Simulation summary

Crystal; Space group; System; Method; Result
BiSb3Se3Te3; R3m; +2.4% biaxial strain in the (001) plane; PBE+D3(BJ); "lattice constant a 4.281 Å; lattice constant c 56.34 Å; density 6.655 g/cm³; mean distance to the nearest neighbour 2.972 Å; shortest distance from Sb to its first shell of neighbours 2.867 Å; longest distance from Sb to its first shell of neighbours 3.190 Å"
GeSiC; P3m1, trigonal; -; PBEsol; "lattice constant a 3.289 Å; lattice constant c 8.779 Å; density 4.551 g/cm³; mean distance to the nearest neighbour 2.008 Å"